When HgKC4 in P6/mmm, No. 191 is calculated with r²SCAN, the mean atomic volume is 18.1 Å³ per atom.